DFT results

crystal  symmetry  method  magnetic moment [μB per atom]
MnHfSi2Se6  R3  HSE06+D3  0.0